Computed values

When tantalum(II) oxide in Pm3̄m, #221 is calculated with r²SCAN+rVV10, the theoretical density is 13.26 g/cm3, the cohesive energy is 7.80 eV per atom and the DOS at E_F is 0.266 per eV per atom. When ScAsF₈ in P2₁/c, #14 is calculated with r²SCAN+rVV10, the theoretical density is 3.08 g/cm3, the ΔE vs. competing phases is 22 meV atom⁻¹ and the cohesive energy is 4.48 eV per atom. When RuW₂C in P6₃/mmc, #194 is calculated with r2SCAN meta-GGA, the theoretical density is 15.77 g/cm3, the ΔE vs. competing phases is 76 meV atom⁻¹, the cohesive energy is 7.49 eV per atom and the DOS at E_F is 0.41 per eV per atom. When RuBa₃O₅ in Cmmm, #65 is calculated with r2SCAN meta-GGA, the theoretical density is 6.56 g/cm3, the ΔE vs. competing phases is -7 meV atom⁻¹, the cohesive energy is 5.36 eV per atom and the DOS at E_F is 0.13 per eV per atom. In the lab, BaCs2I4 (phase not stated) shows a density of 4.5 g/cm³ (Eu-doped). We ran r2SCAN meta-GGA on BaCs₂I₄ in R3̄, #148 and found that its theoretical density is 4.01 g/cm3, its ΔE vs. competing phases is 33 meV atom⁻¹ and its cohesive energy is 3.10 eV per atom. We ran r2SCAN meta-GGA on Sc₂CaSi₂ in Pnma, #62 and found that its theoretical density is 2.70 g/cm3, its ΔE vs. competing phases is 195 meV atom⁻¹, its cohesive energy is 4.45 eV per atom and its DOS at E_F is 0.34 per eV per atom. When SnAuF₃ in I4/mmm, #139 is calculated with r²SCAN+rVV10, the theoretical density is 8.28 g/cm3, the ΔE vs. competing phases is 272 meV atom⁻¹ and the cohesive energy is 3.83 eV per atom. We ran r2SCAN meta-GGA on IrNi₂Fe₂ in P4̄m2, #115 and found that its theoretical density is 11.71 g/cm3, its ΔE vs. competing phases is 62 meV atom⁻¹, its cohesive energy is 5.25 eV per atom and its DOS at E_F is 0.64 per eV per atom. When Cr₄NiZnTe₈ in F4̄3m, #216 is calculated with r2SCAN meta-GGA, the theoretical density is 6.31 g/cm3, the ΔE vs. competing phases is 21 meV atom⁻¹, the cohesive energy is 3.15 eV per atom and the DOS at E_F is 0.44 per eV per atom. We ran r²SCAN+rVV10 on Rh₂Si₂Se in P2₁, #4 and found that its theoretical density is 7.20 g/cm3, its ΔE vs. competing phases is 69 meV atom⁻¹ and its DOS at E_F is 0.16 per eV per atom. When Pd₂FeNa in P4/mmm, #123 is calculated with r2SCAN meta-GGA, the theoretical density is 8.04 g/cm3, the ΔE vs. competing phases is 163 meV atom⁻¹, the cohesive energy is 3.46 eV per atom and the DOS at E_F is 0.55 per eV per atom. As measured, Ho2S3O12 (phase not stated) has a density of 3.83 g/cm³ (296 K, sample not very pure, pycnometry). We ran r²SCAN+rVV10 on Ho₂S₃O₁₂ in C2, #5 and found that its theoretical density is 4.72 g/cm3. When Sn3Si3Bi in P1 is calculated with r2SCAN meta-GGA, the theoretical density is 5.23 g/cm3, the ΔE vs. competing phases is 57 meV atom⁻¹ and the cohesive energy is 3.67 eV per atom. When ZrSnGe2 in C2/m is calculated with r2SCAN meta-GGA, the theoretical density is 7.07 g/cm3, the ΔE vs. competing phases is 69 meV atom⁻¹, the cohesive energy is 4.58 eV per atom and the DOS at E_F is 0.30 per eV per atom. When Ni₃ScB in Pm3̄m, #221 is calculated with r2SCAN meta-GGA, the theoretical density is 6.59 g/cm3, the ΔE vs. competing phases is 114 meV atom⁻¹, the cohesive energy is 5.24 eV per atom and the DOS at E_F is 0.73 per eV per atom. We ran r2SCAN meta-GGA on InCuO in P1, #1 and found that its theoretical density is 7.89 g/cm3, its ΔE vs. competing phases is 67 meV atom⁻¹, its cohesive energy is 4.02 eV per atom and its DOS at E_F is 0.13 per eV per atom. When HfSiF8 in R-3m is calculated with r²SCAN+rVV10, the theoretical density is 5.63 g/cm3, the ΔE vs. competing phases is 176 meV atom⁻¹ and the cohesive energy is 5.44 eV per atom. We ran r2SCAN meta-GGA on GaSrS₃ in C2, #5 and found that its theoretical density is 3.52 g/cm3, its ΔE vs. competing phases is 33 meV atom⁻¹ and its cohesive energy is 4.12 eV per atom. When Zn₂NiSr₃Sb₄ in R3̄m, #166 is calculated with r2SCAN meta-GGA, the theoretical density is 5.66 g/cm3, the ΔE vs. competing phases is 274 meV atom⁻¹, the cohesive energy is 2.87 eV per atom and the DOS at E_F is 0.44 per eV per atom. We ran r²SCAN+U on CsMo2Br6Cl in I41/amd and found that its theoretical density is 4.46 g/cm3 and its ΔE vs. competing phases is 67 meV atom⁻¹. When NbGe₃ in P4₂/mnm, #136 is calculated with r2SCAN meta-GGA, the theoretical density is 6.32 g/cm3, the ΔE vs. competing phases is 292 meV atom⁻¹, the cohesive energy is 4.47 eV per atom and the DOS at E_F is 0.38 per eV per atom. We ran r2SCAN meta-GGA on OsAlO₄ in I4₁md, #109 and found that its theoretical density is 7.87 g/cm3, its ΔE vs. competing phases is -5 meV atom⁻¹ and its cohesive energy is 5.86 eV per atom. We ran r2SCAN meta-GGA on Sr₂SbF in P4/nmm, #129 and found that its theoretical density is 4.74 g/cm3, its ΔE vs. competing phases is 35 meV atom⁻¹ and its cohesive energy is 4.11 eV per atom. When La5Ni2As in C2/m (no spin) is calculated with r2SCAN meta-GGA, the theoretical density is 6.34 g/cm3, the cohesive energy is 4.57 eV per atom and the DOS at E_F is 0.838 per eV per atom. We ran r2SCAN meta-GGA on ordered Ga₀.₆Al₀.₄N in Cmc2₁, #36 and found that its theoretical density is 5.04 g/cm3, its ΔE vs. competing phases is 2 meV atom⁻¹ and its cohesive energy is 5.01 eV per atom. We ran r²SCAN+U on ScLa₃O₆ in P2₁/m, #11 (NSP calculation) and found that its theoretical density is 6.16 g/cm3. We ran r2SCAN meta-GGA on MoTiZn₂N₄ in P6₃mc, #186 and found that its theoretical density is 6.53 g/cm3, its ΔE vs. competing phases is 85 meV atom⁻¹ and its cohesive energy is 4.75 eV per atom. We ran r2SCAN meta-GGA on RuInO₄ in P2₁/c, #14 and found that its theoretical density is 6.68 g/cm3, its ΔE vs. competing phases is 19 meV atom⁻¹ and its cohesive energy is 4.70 eV per atom. As measured, BiMnO3 (perovskite) has a density of 8.43 g/cm³ (from unit-cell volume). When bismuth manganese trioxide in P2₁/c, #14 is calculated with r²SCAN+U, the theoretical density is 8.51 g/cm3 and the ΔE vs. competing phases is 34 meV atom⁻¹. We ran r2SCAN meta-GGA on Nb₆Si₄H in Pm, #6 and found that its theoretical density is 6.94 g/cm3, its cohesive energy is 6.06 eV per atom and its DOS at E_F is 0.498 per eV per atom. Measurements on MgO (Fm-3m) find a density of 3.58 g/cm³ (periclase, 298 K) and a cohesive energy of 239 kcal/mol, or 5.18 eV per atom. We ran r2SCAN meta-GGA on magnesium monoxide in Fm3̄m, #225 and found that its theoretical density is 3.60 g/cm3 and its cohesive energy is 5.25 eV per atom. When K2Mg2Al2(OH)F11 in P212121 is calculated with r2SCAN meta-GGA, the theoretical density is 2.66 g/cm3, the ΔE vs. competing phases is 26 meV atom⁻¹ and the cohesive energy is 4.89 eV per atom.